{"formula": "interstitial Ru in amorphous Si4O5N2", "case": "charge -1, Fermi level at the gap centre, ⟨lowest-energy site⟩ averaged over the simulation cells", "xc": "DD-PBE0 on r2SCAN geometries", "remark": "not checked against measurements; a learned potential made the glass", "solution energy (against a free Ru atom) [eV]": -1.38}
{"formula": "borophosphosilicate glass with three B and two P to 14 Si (modelled as Si28B6P4O75)", "case": "one Ne atom, at one cell's lowest site, centred 2.83 Å from the nearest atom of the undisturbed glass, closest contact Ne to O 2.86 Å", "xc": "PBE0-D3(BJ) on r2SCAN+rVV10 geometries", "remark": "not checked against measurements; the glass is a bond-switching model", "solution energy (from the free gas, negative if bound) [eV]": -0.06}
{"formula": "cubic RuAl", "sg": "#221", "case": "Ge incorporated on the Ru sublattice, rich conditions defined by equilibrium with the elemental solids or by vacancy formation energies falling to zero, other intermetallic or compound phases disregarded", "xc": "optB86b-vdW on r2SCAN geometries", "remark": "not checked against measurements", "solution energy (Ru-rich, Ge from bulk Ge) [eV]": 0.88, "solution energy (Al-rich, Ge from bulk Ge) [eV]": -0.38}
{"formula": "hexagonal Ti5Si3", "sg": "#193", "case": "Ag incorporated on the Si sublattice", "xc": "RPBE on r2SCAN geometries", "remark": "not checked against measurements", "solution energy (against bulk Ag and bulk Si) [eV]": 2.84}
{"formula": "cubic Al3Sc", "sg": "#221", "case": "He interstitial, He(g) → He at the minimum-energy site, 6 Al in its coordination shell", "xc": "PBEsol on rescaled r2SCAN geometries", "remark": "not checked against measurements", "solution energy (without zero-point energy) [eV]": 2.78, "solution energy (with zero-point energy from r2SCAN) [eV]": 2.88}
{"formula": "additional Mg atom dissolved in a-SiC:H (42% H)", "case": "charge +1, Fermi level at the gap centre, ⟨lowest-energy site⟩ averaged over the simulation cells", "xc": "PBEsol on r2SCAN geometries", "remark": "not checked against measurements; the glass is a bond-switching model; charge or spin leaves the guest in some cells", "solution energy (against bulk Mg) [eV]": 1.94, "solution energy (against a free Mg atom) [eV]": 0.22}
{"formula": "amorphous silicon oxycarbide with 9% C and no H (modelled as Si42C10O64)", "case": "one CO molecule, at one cell's lowest site, centred 3.15 Å from the nearest atom of the undisturbed glass, closest contact C to O 2.96 Å", "xc": "rev-vdW-DF2 on r2SCAN+rVV10 geometries", "remark": "not checked against measurements; the glass is a bond-switching model; for the intact gas, which may also react with the glass", "solution energy (from the free gas, negative if bound) [eV]": -0.31}
{"formula": "amorphous SiO2", "case": "one HCl molecule, at one cell's lowest site, centred 3.11 Å from the nearest atom of the undisturbed glass, closest contact H to O 1.85 Å", "xc": "PBE0-D3(BJ) on r2SCAN+rVV10 geometries", "remark": "not checked against measurements; a learned potential made the glass", "solution energy (from the free gas, negative if bound) [eV]": -0.39}
{"formula": "a-SiN:H with 20 at.% H (Si44N62H26 model)", "case": "one N2 molecule, most favorable site in one cell, center to nearest glass atom 2.1 Å before insertion, shortest contact after insertion 1.99 Å for N–H", "xc": "PBE0-D3(BJ) on r2SCAN+rVV10 geometries", "remark": "not checked against measurements; the glass is a bond-switching model; for the intact gas, which may also react with the glass", "solution energy (from the free gas, negative if bound) [eV]": 0.28}
{"formula": "cubic Cu", "sg": "#225", "case": "O at a vacancy trap site, oxygen uptake from gaseous O2 at a site bordered by 4 Cu, counting the cost of creating the vacancy", "xc": "r2SCAN+rVV10 on rescaled r2SCAN geometries", "remark": "not checked against measurements", "solution energy (without zero-point energy) [eV]": 0.31, "solution energy (with zero-point energy from r2SCAN) [eV]": 0.31}
{"formula": "tetragonal WSi2", "sg": "#139", "case": "Ag interstitial", "xc": "r2SCAN", "remark": "not checked against measurements; may not be converged with the cell's size", "solution energy (against bulk Ag) [eV]": 7.30}
{"formula": "tetragonal Mo2N", "sg": "#141", "case": "Al interstitial", "xc": "optB86b-vdW on r2SCAN geometries", "remark": "not checked against measurements; the host's order may not be its lowest; the perfect host can distort, which makes this less sure; a lower, rearranged form of the interstitial may be missing; a lower, disordered structure isn't counted; it pushes an atom of N off its site", "solution energy (against bulk Al) [eV]": 4.79}
{"formula": "extra Li atom in organosilicate glass (SiCOH), CH2 bridge fraction 25%", "case": "charge +1, Fermi level at the gap centre, ⟨lowest-energy site⟩ averaged over the simulation cells", "xc": "PBEsol on r2SCAN geometries", "remark": "not checked against measurements; the glass is a bond-switching model", "solution energy (against bulk Li) [eV]": -1.06, "solution energy (against a free Li atom) [eV]": -2.73}
{"formula": "TiC", "sg": "Fm-3m", "case": "Ni on Ti's site, rich limits set by the pure elements or spontaneous vacancies, ignoring other compounds", "xc": "RPBE on r2SCAN geometries", "remark": "not checked against measurements", "solution energy (Ti-rich, Ni from bulk Ni) [eV]": 3.35, "solution energy (C-rich, Ni from bulk Ni) [eV]": 2.85}
{"formula": "a-Al2O3", "case": "one Ar atom, most favorable site in one cell, center to nearest glass atom 2.37 Å before insertion, shortest contact after insertion 2.71 Å for Ar–Al", "xc": "r2SCAN on r2SCAN+rVV10 geometries", "remark": "not checked against measurements; a learned potential made the glass", "solution energy (from the free gas, negative if bound) [eV]": 1.05}
{"formula": "NiAl", "sg": "Pm-3m", "case": "C trapped at a vacancy of Ni, C next to 1 Ni and 4 Al, including the vacancy's formation, C taken from CH4 with release of H2, removed Ni referred to the pure element", "xc": "r2SCAN+rVV10 on rescaled r2SCAN geometries", "remark": "not checked against measurements", "solution energy (without zero-point energy) [eV]": 5.04, "solution energy (with zero-point energy from r2SCAN) [eV]": 4.48}
{"formula": "hexagonal Re", "sg": "#194", "case": "H interstitial, energetically preferred site, H with 6 neighboring Re, referenced to H2 gas", "xc": "RPBE on rescaled r2SCAN geometries", "solution energy (without zero-point energy) [eV]": 0.29, "solution energy (with zero-point energy from r2SCAN) [eV]": 0.33}
{"formula": "interstitial Ru in amorphous Al2SiO5", "case": "charge +1, Fermi level at the gap centre, ⟨lowest-energy site⟩ averaged over the simulation cells", "xc": "DD-PBE0 on r2SCAN geometries", "remark": "not checked against measurements; a learned potential made the glass", "solution energy (against a free Ru atom) [eV]": -2.52}
{"formula": "Ta4N3", "sg": "I4/mmm", "case": "Mo on Ta's site, an ordered alloy, the lowest of the inequivalent sites", "xc": "RPBE on r2SCAN geometries", "remark": "not checked against measurements", "solution energy (against bulk Mo and bulk Ta) [eV]": 0.98}
{"formula": "Co", "sg": "P63/mmc", "case": "interstitial O, ferromagnetic, most stable site, O next to 6 Co, O taken from O2 gas", "xc": "RPBE", "remark": "this method missed its lab check on heats of solution", "solution energy (without zero-point energy) [eV]": 0.27, "solution energy (with zero-point energy) [eV]": 0.30}
{"formula": "interstitial Mo in amorphous Ta36Si14N50", "case": "relaxed from the largest voids, site-averaged", "xc": "r2SCAN", "remark": "not checked against measurements; a learned potential made the glass; the glass settled further at some sites", "solution energy (against bulk Mo) [eV]": 0.71}
{"formula": "hexagonal Pd2Si", "sg": "#189", "case": "N interstitial, lowest-energy site, N coordinated by 2 Si, N from NH3 with H2 released", "xc": "PBEsol on rescaled r2SCAN geometries", "remark": "not checked against measurements", "solution energy (without zero-point energy) [eV]": 3.19, "solution energy (with zero-point energy from r2SCAN) [eV]": 2.75}
{"formula": "MoN", "sg": "Pnma", "case": "interstitial Ti", "xc": "optB86b-vdW on r2SCAN geometries", "remark": "not checked against measurements; the perfect host can distort, which makes this less sure", "solution energy (against bulk Ti) [eV]": 5.38}
{"formula": "amorphous SiOCN (hydrogen content 11 at.%, cell composition Si40O40N18C10H14)", "case": "one Ne atom, most favorable site in one cell, center to nearest glass atom 2.68 Å before insertion, shortest contact after insertion 2.70 Å for Ne–H", "xc": "r2SCAN on r2SCAN+rVV10 geometries", "remark": "not checked against measurements; the glass is a bond-switching model", "solution energy (from the free gas, negative if bound) [eV]": -0.06}
{"formula": "hydrogenated amorphous carbon (a-C:H) with 36% H (modelled as C96H54)", "case": "one Xe atom, at one cell's lowest site, centred 2.33 Å from the nearest atom of the undisturbed glass, closest contact Xe to H 2.45 Å", "xc": "r2SCAN on r2SCAN+rVV10 geometries", "remark": "not checked against measurements; the glass is a bond-switching model", "solution energy (from the free gas, negative if bound) [eV]": 1.62}
{"formula": "interstitial Rh in amorphous HfO2", "case": "charge -1, Fermi level at the gap centre, ⟨lowest-energy site⟩ averaged over the simulation cells", "xc": "r2SCAN+rVV10 on r2SCAN geometries", "remark": "not checked against measurements; a learned potential made the glass; the glass settled further in some cells", "solution energy (against bulk Rh) [eV]": 2.92, "solution energy (against a free Rh atom) [eV]": -2.86}
{"formula": "hexagonal Ru", "sg": "#194", "case": "substitutional Na atom", "xc": "r2SCAN", "remark": "not checked against measurements", "solution energy (against bulk Na) [eV]": 3.11}
{"formula": "Nb4N3", "sg": "I4/mmm", "case": "Ru on Nb's site, the lowest of the inequivalent sites, rich limits set by the pure elements or spontaneous vacancies, ignoring other compounds", "xc": "optB86b-vdW on r2SCAN geometries", "remark": "not checked against measurements", "solution energy (Nb-rich, Ru from bulk Ru) [eV]": 2.29, "solution energy (N-rich, Ru from bulk Ru) [eV]": 0.28}
{"formula": "cubic CoSi2", "sg": "#225", "case": "Ru incorporated on the Si sublattice", "xc": "optB86b-vdW on r2SCAN geometries", "remark": "not checked against measurements", "solution energy (against bulk Ru and bulk Si) [eV]": 0.80}
{"formula": "tetragonal TiAl3", "sg": "#139", "case": "In incorporated on the Ti sublattice", "xc": "optB86b-vdW on r2SCAN geometries", "remark": "not checked against measurements", "solution energy (against bulk In and bulk Ti) [eV]": 3.00}
{"formula": "a-Al2SiO5", "case": "one Ar atom, most favorable site in one cell, center to nearest glass atom 2.45 Å before insertion, shortest contact after insertion 2.71 Å for Ar–O", "xc": "r2SCAN on r2SCAN+rVV10 geometries", "remark": "not checked against measurements; a learned potential made the glass", "solution energy (from the free gas, negative if bound) [eV]": 1.05}
{"formula": "TaN", "sg": "P-6m2", "case": "Ni on Ta's site, rich limits set by the pure elements or spontaneous vacancies, ignoring other compounds", "xc": "r2SCAN", "remark": "not checked against measurements", "solution energy (Ta-rich, Ni from bulk Ni) [eV]": 3.66, "solution energy (N-rich, Ni from bulk Ni) [eV]": 1.01}